Computed values

compound & case & theory & remark & mean ICOHP of the intact Ge–Ge back bonds before modification, for surface Ge bonded to 1 Br of the added atoms [eV] & average back-bond ICOHP to Ge after surface modification (unbroken bonds, surface Ge with 1 added Br) [eV] \\
\hline
initially clean Ge(100)-p(2×2) with buckled dimers after adsorption of 7.8 Br atoms per nm² & surface unit cell of 1.28 nm² & r2SCAN+rVV10 & a rebuilt layer, which a real surface needn't reach; from a provisional projection & -4.82 & -4.85 \\